With r²SCAN+U, we obtain for Ca5Mn4O10 (#12) a ρ of 3.95 g/cm³.

With r²SCAN+U, we obtain for brannerite-type cobalt metavanadate a ρ of 4.24 g/cm³ and a formation energy with respect to competing phases of -17 meV/atom.

With r2SCAN, we obtain for Rh2Sn (P63/mmc) a ρ of 11.35 g/cm³, a formation energy with respect to competing phases of 53 meV/atom, a cohesion energy of 5.03 eV per atom and an electronic DOS g(EF) of 0.90 per eV per atom.

With r²SCAN+U+rVV10, we obtain for Rb2CuMnBr6 (#128) a ρ of 4.44 g/cm³ and a formation energy with respect to competing phases of 16 meV/atom.

Calculations on calcium peroxide (CaO2) (#62) with r2SCAN yield a ρ of 3.20 g/cm³, a formation energy with respect to competing phases of 28 meV/atom and a cohesion energy of 4.72 eV per atom. When CaO2 (I4/mmm) is measured, the density is 3.23 g/cm³.

Calculations on CsGeBr2Cl (Cm) with rev-vdW-DF2 yield a ρ of 3.99 g/cm³ and a formation energy with respect to competing phases of -1 meV/atom.

Calculations on LaLu2Pt2 (#156) with PBEsol yield a ρ of 12.08 g/cm³ and an electronic DOS g(EF) of 0.43 per eV per atom.

With r2SCAN, we obtain for Ca3Ir2Zn2Si4 (Immm) a ρ of 6.02 g/cm³, a formation energy with respect to competing phases of 45 meV/atom, a cohesion energy of 4.54 eV per atom and an electronic DOS g(EF) of 0.34 per eV per atom.

With r2SCAN, we obtain for Sr2GdRuO6 (P21/c) a ρ of 6.30 g/cm³, a formation energy with respect to competing phases of -15 meV/atom and a cohesion energy of 5.78 eV per atom.

With r2SCAN, we obtain for NaLaTiO4 (#129) a ρ of 4.91 g/cm³, a formation energy with respect to competing phases of -1 meV/atom and a cohesion energy of 6.25 eV per atom.

With PBE, we obtain for CeCu3Al6 (#187) a ρ of 4.87 g/cm³, a formation energy with respect to competing phases of 55 meV/atom, a cohesion energy of 3.83 eV per atom and an electronic DOS g(EF) of 0.83 per eV per atom.

With PBE, we obtain for Ta2Be (#140) a ρ of 13.78 g/cm³, a formation energy with respect to competing phases of -15 meV/atom, a cohesion energy of 6.83 eV per atom and an electronic DOS g(EF) of 0.69 per eV per atom.

With r²SCAN+U, we obtain for lithium nickelate (LiNiO2) (#13) a ρ of 4.84 g/cm³ and a formation energy with respect to competing phases of 4 meV/atom. Experiment gives LiNiO2 (layered, R-3m) a density of 4.7 g/cm³.

Calculations on Mn2Pt5Zn (#99) with r2SCAN yield a ρ of 16.26 g/cm³, a cohesion energy of 5.09 eV per atom and an electronic DOS g(EF) of 0.316 per eV per atom.

With r2SCAN, we obtain for Pb2CdTeO6 (#15) a ρ of 8.83 g/cm³, a formation energy with respect to competing phases of 5 meV/atom and a cohesion energy of 3.88 eV per atom. As measured, Pb2CdTeO6 (monoclinic) has a density of 8.932 g/cm³ (calculated from X-ray cell).

Calculations on LiBiO2 (Ibam) with r2SCAN yield a ρ of 7.01 g/cm³, a formation energy with respect to competing phases of 12 meV/atom and a cohesion energy of 3.98 eV per atom.

Calculations on CsMn2FeSe4 (P2) with r2SCAN yield a ρ of 3.93 g/cm³, a formation energy with respect to competing phases of -7 meV/atom and a cohesion energy of 3.71 eV per atom.

Calculations on copper(II) oxide (CuO) (#131) with r²SCAN+rVV10 yield a ρ of 6.20 g/cm³ and a cohesion energy of 4.28 eV per atom. In the lab, CuO (monoclinic, C2/c) shows a cohesive energy of 3.8272 eV per atom (0 K). In the lab, CuO (tenorite, C2/c) shows a density of 6.5 g/cm³.

Calculations on Li2MnVO4 (#7) with r²SCAN+U yield a ρ of 4.15 g/cm³ and a formation energy with respect to competing phases of 43 meV/atom.

Calculations on ScPtIn (P-62m) (no spin) with r2SCAN yield a ρ of 10.12 g/cm³, a cohesion energy of 5.06 eV per atom and an electronic DOS g(EF) of 0.75 per eV per atom.

With PBE, we obtain for UTc2Ga (#194) a ρ of 11.12 g/cm³, a cohesion energy of 5.88 eV per atom and an electronic DOS g(EF) of 0.97 per eV per atom.

With r2SCAN, we obtain for VMn6Ir6 (Cmmm) a ρ of 14.02 g/cm³, a formation energy with respect to competing phases of 65 meV/atom, a cohesion energy of 5.55 eV per atom and an electronic DOS g(EF) of 0.44 per eV per atom.

Calculations on Ta6Nb4W2Au3 (#65) with r2SCAN yield a ρ of 15.15 g/cm³, a formation energy with respect to competing phases of 113 meV/atom, a cohesion energy of 6.66 eV per atom and an electronic DOS g(EF) of 1.05 per eV per atom.

With r2SCAN, we obtain for V3Mo2B6 (#65) a ρ of 6.76 g/cm³, a formation energy with respect to competing phases of 16 meV/atom, a cohesion energy of 6.41 eV per atom and an electronic DOS g(EF) of 0.50 per eV per atom.